First-principles data

CoCu (C2/m)
functional: DFT (PBE)
maximum local spin moment: 1.596 μ_B